DFT results

compound, system, theory, Bader charge of the Mn atom [e], total Bader charge of the ligands [e], outward displacement of the Mn atom [Å], length of the Mn atom's shortest bond to the surface [Å], number of the Mn atom's remaining bonds to the surface
MnCl2(10-14), "top Mn atom (originally bonded to 5 Cl) carrying 1 py (py = pyridine), 1.58 nm² cell", r2SCAN+rVV10, 1.44, 0.08, 0.31, 2.46, 5